First-principles data

1. Hf2GaN (R-3m): DFT (r2SCAN) Ga quadrupolar coupling magnitude 67.3 MHz, maximum gallium nuclear quadrupole resonance (NQR) frequency 33.6 MHz, principal EFG component Vzz at the N site -0.16 ×10²¹ V/m², EFG asymmetry parameter η at the N site 0.00, N quadrupolar coupling magnitude 0.080 MHz, maximum nitrogen nuclear quadrupole resonance (NQR) frequency 0.060 MHz
2. orthorhombic La₃ZnAl (Cmcm, No. 63): DFT (r2SCAN) Al quadrupolar coupling magnitude 0.343 MHz, maximum aluminum nuclear quadrupole resonance (NQR) frequency 0.093 MHz